First-principles data

Formula  Symmetry  Method  Strongest infrared line [cm-1]  Strongest infrared line's intensity [km/mol]  Total infrared intensity [km/mol]  Highest polar longitudinal frequency [cm-1]
tetragonal dimagnesium cobalt pentahydride  -  r2SCAN  1852  1731  4576  1971
Sr4BiNTe  I4mm  r2SCAN+rVV10 and r2SCAN  313  2551  4311  375